Simulation summary

Q: What does r2SCAN+rVV10 give for C8H24AsGaSi2 (No. 2)?
A: The field gradient Vzz (Ga) is -17.5 ×10²¹ V/m², the field gradient's asymmetry (Ga) is 0.74, the quadrupole coupling size (Ga) is 72.4 MHz, the highest NQR line (Ga) is 39.3 MHz, the field gradient Vzz (As) is -6.80 ×10²¹ V/m² and the field gradient's asymmetry (As) is 0.72.

Task: estimate the r2SCAN+rVV10 result for CeSr3Na2S6 (No. 12).
Answer: field gradient Vzz (Na) 0.22 ×10²¹ V/m², field gradient's asymmetry (Na) 0.26, quadrupole coupling size (Na) 0.555 MHz, highest NQR line (Na) 0.281 MHz, field gradient Vzz (Ce) -1.77 ×10²¹ V/m² and field gradient's asymmetry (Ce) 0.57